Calculations on Pd₄Sr₂GeAs₃ in P4̄m2, no. 115 with r²SCAN yield a Pd 4d electron count per atom (filled states) of 9.3, a palladium 4d band centre (filled states only, Fermi level at zero) of -3.38 eV, a Ge 4s electron count per atom (filled states) of 1.6, a germanium 4s band centre (filled states only, Fermi level at zero) of -8.36 eV, a Ge 4p electron count per atom (filled states) of 2.9 and a germanium 4p band centre (filled states only, Fermi level at zero) of -3.14 eV. Calculations on C9H11BBrF4FeO2Sb in P-1 with r2SCAN+rVV10 yield a Fe 3d electron count per atom (filled states) of 6.8, a Fe 3d-band center vs. VBM (occupied states) of -1.09 eV, a Sb 5s electron count per atom (filled states) of 1.4, a Sb 5s-band center vs. VBM (occupied states) of -8.37 eV, a Sb 5p electron count per atom (filled states) of 2.3 and a Sb 5p-band center vs. VBM (occupied states) of -2.53 eV. With r²SCAN, we obtain for AgSb2F11 in I4/mcm a F 2p electron count per atom (filled states) of 5.6 and a F 2p-band center vs. VBM (occupied states) of -3.73 eV. With r²SCAN, we obtain for Mg4TiRh5 in P4/mmm a Ti 3d electron count per atom (filled states) of 2.7, a titanium 3d band centre (filled states only, Fermi level at zero) of -2.81 eV, a Rh 4d electron count per atom (filled states) of 8.7 and a rhodium 4d band centre (filled states only, Fermi level at zero) of -2.18 eV. With r²SCAN, we obtain for intermetallic Ba₃Ag₃In₈ in C2/m, no. 12 a Ba 5p electron count per atom (filled states) of 5.9, a barium 5p band centre (filled states only, Fermi level at zero) of -13.83 eV, an Ag 4d electron count per atom (filled states) of 9.8, a silver 4d band centre (filled states only, Fermi level at zero) of -4.95 eV, an In 5s electron count per atom (filled states) of 1.3 and an indium 5s band centre (filled states only, Fermi level at zero) of -5.29 eV. Calculations on La2MnPt4Si3 in P-4m2 with r²SCAN yield a La 5d electron count per atom (filled states) of 2.2, a lanthanum 5d band centre (filled states only, Fermi level at zero) of -2.90 eV, a La 4f electron count per atom (filled states) of 0.2, a lanthanum 4f band centre (filled states only, Fermi level at zero) of -2.40 eV, a Mn 3d electron count per atom (filled states) of 5.5 and a manganese 3d band centre (filled states only, Fermi level at zero) of -3.36 eV. Calculations on LaSb2 in P21/c with r2SCAN+rVV10 yield a Sb 5p electron count per atom (filled states) of 3.4 and an antimony 5p band centre (filled states only, Fermi level at zero) of -2.59 eV. Calculations on the iron silicide Fe₂Si₃ in P4̄c2, no. 116 with r²SCAN yield a Fe 3d electron count per atom (filled states) of 7.2, a Fe 3d-band center vs. VBM (occupied states) of -2.28 eV, a Si 3p electron count per atom (filled states) of 2.7 and a Si 3p-band center vs. VBM (occupied states) of -4.79 eV. With r²SCAN, we obtain for Y3Co4Ga2 in C2/m an Y 4d electron count per atom (filled states) of 2.1, an yttrium 4d band centre (filled states only, Fermi level at zero) of -2.18 eV, a Co 3d electron count per atom (filled states) of 7.8, a cobalt 3d band centre (filled states only, Fermi level at zero) of -2.40 eV, a Ga 4s electron count per atom (filled states) of 1.2 and a gallium 4s band centre (filled states only, Fermi level at zero) of -7.19 eV. With r2SCAN+rVV10, we obtain for C16H21NO2 in P21 a C 2p electron count per atom (filled states) of 2.9, a C 2p-band center vs. VBM (occupied states) of -4.28 eV, a H 1s electron count per atom (filled states) of 0.7, a H 1s-band center vs. VBM (occupied states) of -4.63 eV, an O 2p electron count per atom (filled states) of 4.6 and an O 2p-band center vs. VBM (occupied states) of -2.82 eV. With r²SCAN, we obtain for intermetallic Ni₅Ir₂Ga in Fmmm, no. 69 a Ni 3d electron count per atom (filled states) of 8.8, a nickel 3d band centre (filled states only, Fermi level at zero) of -2.22 eV, an Ir 5d electron count per atom (filled states) of 8.0, an iridium 5d band centre (filled states only, Fermi level at zero) of -3.57 eV, a Ga 4s electron count per atom (filled states) of 1.3 and a gallium 4s band centre (filled states only, Fermi level at zero) of -7.91 eV. Calculations on BaCu4S3 in Cmcm with r²SCAN yield a Ba 5p electron count per atom (filled states) of 6.0, a Ba 5p-band center vs. VBM (occupied states) of -13.63 eV, a Cu 3d electron count per atom (filled states) of 9.8, a Cu 3d-band center vs. VBM (occupied states) of -2.73 eV, a S 3p electron count per atom (filled states) of 5.1 and a S 3p-band center vs. VBM (occupied states) of -4.17 eV. With r²SCAN, we obtain for intermetallic YTa₂Ru₂ in I4/mmm, no. 139 an Y 4d electron count per atom (filled states) of 1.9, an yttrium 4d band centre (filled states only, Fermi level at zero) of -2.13 eV, a Ta 5d electron count per atom (filled states) of 3.9, a tantalum 5d band centre (filled states only, Fermi level at zero) of -2.45 eV, a Ru 4d electron count per atom (filled states) of 7.3 and a ruthenium 4d band centre (filled states only, Fermi level at zero) of -2.76 eV. Calculations on the calcium platinum copper germanide Ca₂Pt₄CuGe₃ in P4̄m2, no. 115 with r²SCAN yield a Ge 4p electron count per atom (filled states) of 3.1 and a germanium 4p band centre (filled states only, Fermi level at zero) of -4.01 eV. With r²SCAN, we obtain for intermetallic Gd₁₁Ni₄In₉ in Cmmm, no. 65 an In 5s electron count per atom (filled states) of 1.1, an indium 5s band centre (filled states only, Fermi level at zero) of -5.74 eV, an In 5p electron count per atom (filled states) of 2.2 and an indium 5p band centre (filled states only, Fermi level at zero) of -2.04 eV. Calculations on Ta3FeRu2 in Cmmm with r²SCAN yield a Ta 5d electron count per atom (filled states) of 3.9, a tantalum 5d band centre (filled states only, Fermi level at zero) of -3.31 eV, a Fe 3d electron count per atom (filled states) of 6.8, an iron 3d band centre (filled states only, Fermi level at zero) of -2.42 eV, a Ru 4d electron count per atom (filled states) of 7.3 and a ruthenium 4d band centre (filled states only, Fermi level at zero) of -3.68 eV.